First-principles data

Ta₂NbMoCo₈ in P3m1, No. 156
functional: PW91
mean density of states in a window of roughly ±0.4 eV centred on EF: 1.500 states/eV per atom
electron spin polarization in an energy window around EF: -9.27 %
largest atomic spin magnetic moment: 0.937 μB

TiSn₂S₃Se₃ in P3m1, No. 156, (0001) plane strained biaxially by +0.8%
functional: r2SCAN+rVV10
conduction-band effective mass: 0.84 m_e